DFT results

Compound & Symmetry & Case & Functional & Result & expt. \\
\hline
Hg2CdSe2Cl2 & Ibam & no spin & PBE & density ρ 5.68 g/cm^3; cohesion energy 1.88 eV per atom & - \\
Rb2LuCl5 & C2, no. 5 & - & PBE & density ρ 3.32 g/cm^3; decomposition energy ΔE_d (compound minus competing phases) 7 meV/atom; cohesion energy 3.79 eV per atom & - \\
Cu2SbTe & P2_1/c, no. 14 & - & r2SCAN & density ρ 6.57 g/cm^3; decomposition energy ΔE_d (compound minus competing phases) 26 meV/atom; cohesion energy 3.19 eV per atom; density of states at the Fermi energy 0.142 per eV per atom & - \\
PbTiSiO5 & C2/c, no. 15 & - & r2SCAN & density ρ 6.06 g/cm^3; decomposition energy ΔE_d (compound minus competing phases) 20 meV/atom; cohesion energy 6.01 eV per atom & - \\
LiBaP & P-6m2, no. 187 & - & r2SCAN & density ρ 3.81 g/cm^3; decomposition energy ΔE_d (compound minus competing phases) 39 meV/atom; cohesion energy 3.40 eV per atom & - \\
BiCuSCl2 & Cmcm & - & r2SCAN+D4 & density ρ 5.79 g/cm^3 & - \\
Mn4FeH & I4/mmm, no. 139 & - & r2SCAN & density ρ 6.60 g/cm^3; decomposition energy ΔE_d (compound minus competing phases) 60 meV/atom; cohesion energy 3.29 eV per atom; density of states at the Fermi energy 0.27 per eV per atom & - \\
Na7Mn2Cl8F3 & R-3m, no. 166 & - & r2SCAN+U & density ρ 2.49 g/cm^3 & - \\
Cs2BaEuCl6 & P21/c & - & PBE & density ρ 3.32 g/cm^3; decomposition energy ΔE_d (compound minus competing phases) 7 meV/atom; cohesion energy 3.71 eV per atom & - \\
TiMnOsSi & F-43m, no. 216 & - & PBE & density ρ 10.25 g/cm^3; decomposition energy ΔE_d (compound minus competing phases) 68 meV/atom; cohesion energy 6.08 eV per atom; density of states at the Fermi energy 0.74 per eV per atom & - \\
Ba3SbBO3 & P63/mmc & - & PBE & density ρ 4.90 g/cm^3; decomposition energy ΔE_d (compound minus competing phases) -40 meV/atom; cohesion energy 5.29 eV per atom & - \\
La2MnCo6 & I4_1/amd, no. 141 & - & PBE & density ρ 8.27 g/cm^3; decomposition energy ΔE_d (compound minus competing phases) 106 meV/atom; cohesion energy 4.67 eV per atom; density of states at the Fermi energy 1.18 per eV per atom & - \\
Mo3S4 & Cm, no. 8 & - & r2SCAN & density ρ 5.40 g/cm^3; decomposition energy ΔE_d (compound minus competing phases) 137 meV/atom; cohesion energy 4.80 eV per atom; density of states at the Fermi energy 0.25 per eV per atom & Mo3S4 (R-3): density = 5.2 g/cm³ (X-ray density from lattice parameters) \\
Ag2CuMnO4 & P2/m, no. 10 & - & r2SCAN+U & density ρ 6.90 g/cm^3; decomposition energy ΔE_d (compound minus competing phases) 5 meV/atom & - \\
Li5AuI6 & P3m1, no. 156 & - & r2SCAN+rVV10 & density ρ 4.36 g/cm^3; decomposition energy ΔE_d (compound minus competing phases) 56 meV/atom; cohesion energy 2.81 eV per atom & - \\
LiFeF4 & I4_1md, no. 109 & - & r2SCAN+U & density ρ 3.58 g/cm^3; decomposition energy ΔE_d (compound minus competing phases) -2 meV/atom & - \\
LuO(OH) & P63mc & - & r2SCAN+D4 & density ρ 8.58 g/cm^3; decomposition energy ΔE_d (compound minus competing phases) 192 meV/atom & - \\
Mg3Zn7Te10 & P-4m2 & - & r2SCAN & density ρ 4.99 g/cm^3; decomposition energy ΔE_d (compound minus competing phases) 13 meV/atom; cohesion energy 2.61 eV per atom & - \\
Cs5GdS4 & P21212 & - & PBE & density ρ 3.46 g/cm^3; decomposition energy ΔE_d (compound minus competing phases) 31 meV/atom; cohesion energy 3.27 eV per atom & - \\
Fe3AlO6 & R3, no. 146 & - & PBE & density ρ 4.92 g/cm^3; decomposition energy ΔE_d (compound minus competing phases) 49 meV/atom; cohesion energy 5.34 eV per atom & - \\
Pb2TiTcO6 & Pc, no. 7 & - & r2SCAN+U & density ρ 8.67 g/cm^3; decomposition energy ΔE_d (compound minus competing phases) 5 meV/atom & - \\
Ba3NiO4 & R-3c, no. 167 & - & PBE & density ρ 5.91 g/cm^3; decomposition energy ΔE_d (compound minus competing phases) 41 meV/atom; cohesion energy 4.99 eV per atom & - \\
La3Sn3As2 & Cmcm & - & r2SCAN & density ρ 6.59 g/cm^3; decomposition energy ΔE_d (compound minus competing phases) 135 meV/atom; cohesion energy 4.48 eV per atom; density of states at the Fermi energy 0.52 per eV per atom & - \\
pyrite FeS2 & Pa-3 & - & r2SCAN & density ρ 5.05 g/cm^3; decomposition energy ΔE_d (compound minus competing phases) 11 meV/atom; cohesion energy 4.03 eV per atom & density = 5.02 g/cm³ (pyrite), cohesive energy = 1152.1 kJ/mol (standard enthalpy of atomisation at 298 K) \\
CaLuAgTe3 & Imm2, no. 44 & - & r2SCAN & density ρ 6.52 g/cm^3; cohesion energy 3.93 eV per atom & - \\
RbCr(CO3)(OH)2 & Cmcm, no. 63 & - & r2SCAN+U & density ρ 3.30 g/cm^3; decomposition energy ΔE_d (compound minus competing phases) -17 meV/atom & - \\
zinc fluoroberyllate & I-4, no. 82 & - & r2SCAN+rVV10 & density ρ 2.94 g/cm^3; cohesion energy 4.47 eV per atom & - \\
Cs3AuF6 & C2/m, no. 12 & - & r2SCAN & density ρ 5.08 g/cm^3; cohesion energy 3.35 eV per atom & - \\
CrWO4 & C2/m & - & r2SCAN+rVV10 & density ρ 8.01 g/cm^3; decomposition energy ΔE_d (compound minus competing phases) -27 meV/atom; cohesion energy 6.32 eV per atom & - \\
Cs2NaBiI6 & I4/m, no. 87 & - & r2SCAN & density ρ 4.48 g/cm^3; decomposition energy ΔE_d (compound minus competing phases) 13 meV/atom; cohesion energy 2.47 eV per atom & - \\
BaSiB2O6 & P2_1/c, no. 14 & - & r2SCAN & density ρ 4.05 g/cm^3; cohesion energy 6.55 eV per atom & - \\
monoclinic dirubidium molybdate & - & - & r2SCAN+rVV10 & density ρ 4.01 g/cm^3; decomposition energy ΔE_d (compound minus competing phases) -156 meV/atom; cohesion energy 5.02 eV per atom & density = 3.877 g/cm³ (I, monoclinic, X-ray powder diffraction) \\